DFT results

monoclinic HfO₂ (P2₁/c, No. 14), Ir interstitial, N↑ − N↓ equivalent to 1 μB at q = 0 and 0 μB at q = -1, higher-lying local minimum at q = -1 by HISS (remark: one charge is never the lowest (negative U); such values missed their lab check) → relaxation energy (charge 0, from the geometry of charge -1) 1.41 eV, Huang Rhys factor (charge 0, from the geometry of charge -1) 47, effective phonon energy (charge 0, along the 0/-1 configuration coordinate) 26 meV, relaxation energy (charge -1, from the geometry of charge 0) 1.48 eV, Huang Rhys factor (charge -1, from the geometry of charge 0) 47, effective phonon energy (charge -1, along the 0/-1 configuration coordinate) 28 meV
crystalline Si₃Ge (P-4m2) with 7.5×10²⁰ cm⁻³ of Bi impurities at 2.08% Si-site occupancy, ordered alloy, periodic array of neutral dopants, site beside 2 Si and 2 Ge, at the undoped r2SCAN lattice, site symmetry mm2, no spin-orbit coupling by DFT-r2SCAN (remark: not checked against measurements; another form is close in energy, and other methods may prefer it) → band velocity relative to the undoped band's (corrected for the array's band folding, at the Fermi surface) 0.99, spectral weight kept by the unfolded band (at the Fermi surface) 87 %, share of the band on Bi (at the Fermi surface) 6.7 %, share of the band on the replaced atom before doping (at the Fermi surface) 1.5 %